DFT results

## amorphous HfO2 with 6.7 OH groups/nm², O atom (bonded to C and Hf; accepting an H bond from O) of intact adsorbed Hf(OMe)4, coverage 0.84 per nm²
r2SCAN on r2SCAN+rVV10 geometries results
remark: one small patch, and a learned potential made the glass
ground-state QTAIM charge of O: -1.24 e
final-state partial charge on O from Bader analysis, including the charge of the core hole: -0.73 e
number of electrons gained by the adsorbate on core-hole formation from Bader analysis, which overestimates the charge transfer: 0.24